DFT results

We ran HSE on the (100) surface of SrMgZnGa2 in I-4m2 (8.7 Å film) and found that its electron work function is 3.44 eV.
We ran HSE on IrBiP (010) in P21/c (film thickness 9.4 Å) (remark: doubtful) and found that its electron work function is 4.64 eV.
We ran WC on the (100) surface of LaOsGe3 in I4mm (17.7 Å film) and found that its electron work function is 3.99 eV.
We ran r²SCAN on MgNiSi (100) in P4/nmm (film thickness 5.8 Å) and found that its electron work function is 4.39 eV.